{"formula": "VTl₃Se₄", "sg": "I4̄3m", "xc": "r2SCAN+rVV10", "Tl-projected mean phonon frequency [1/cm]": 41, "V-projected mean phonon frequency [1/cm]": 307, "Se-projected mean phonon frequency [1/cm]": 121}
{"formula": "β-boron oxide", "sg": "Cmc2₁", "xc": "r2SCAN", "B-projected mean phonon frequency [1/cm]": 854, "O-projected mean phonon frequency [1/cm]": 640}
{"formula": "B₈O", "sg": "Pm", "xc": "r2SCAN", "B-projected mean phonon frequency [1/cm]": 752, "O-projected mean phonon frequency [1/cm]": 646}
{"formula": "ordered Cd₀.₅Zn₀.₅Se", "sg": "P3m1", "xc": "r2SCAN+rVV10", "Cd-projected mean phonon frequency [1/cm]": 105, "Zn-projected mean phonon frequency [1/cm]": 136, "Se-projected mean phonon frequency [1/cm]": 154}
{"formula": "Cs2KMn(CN)6", "sg": "P21/c", "xc": "r2SCAN", "Cs-projected mean phonon frequency [1/cm]": 45, "K-projected mean phonon frequency [1/cm]": 124, "Mn-projected mean phonon frequency [1/cm]": 303, "C-projected mean phonon frequency [1/cm]": 673, "N-projected mean phonon frequency [1/cm]": 485}
{"formula": "PtMnAsO₆", "sg": "C2/c", "xc": "r2SCAN+U", "Mn-projected mean phonon frequency [1/cm]": 233, "Pt-projected mean phonon frequency [1/cm]": 208, "As-projected mean phonon frequency [1/cm]": 296, "O-projected mean phonon frequency [1/cm]": 495}
{"formula": "Np₂Sr₂O₇", "sg": "P2₁/m", "xc": "r2SCAN", "Sr-projected mean phonon frequency [1/cm]": 139, "Np-projected mean phonon frequency [1/cm]": 147, "O-projected mean phonon frequency [1/cm]": 369}
{"formula": "YBaGe₄N₇", "sg": "P6₃mc", "xc": "r2SCAN", "Ba-projected mean phonon frequency [1/cm]": 93, "Y-projected mean phonon frequency [1/cm]": 191, "Ge-projected mean phonon frequency [1/cm]": 272, "N-projected mean phonon frequency [1/cm]": 540}
{"formula": "HfMnBr₆", "sg": "P3̄1c", "xc": "r2SCAN+U+rVV10", "Mn-projected mean phonon frequency [1/cm]": 139, "Hf-projected mean phonon frequency [1/cm]": 114, "Br-projected mean phonon frequency [1/cm]": 114}
{"formula": "GaFeCaO₄", "sg": "Cmcm", "xc": "r2SCAN+U", "Ca-projected mean phonon frequency [1/cm]": 234, "Fe-projected mean phonon frequency [1/cm]": 264, "Ga-projected mean phonon frequency [1/cm]": 238, "O-projected mean phonon frequency [1/cm]": 437}
{"formula": "ordered Sr₀.₂Ca₀.₈Te", "sg": "I4/mmm", "xc": "r2SCAN+rVV10", "Sr-projected mean phonon frequency [1/cm]": 121, "Ca-projected mean phonon frequency [1/cm]": 153, "Te-projected mean phonon frequency [1/cm]": 92}
{"formula": "Nb₃B₂", "sg": "P4/mbm", "xc": "r2SCAN", "Nb-projected mean phonon frequency [1/cm]": 225, "B-projected mean phonon frequency [1/cm]": 524}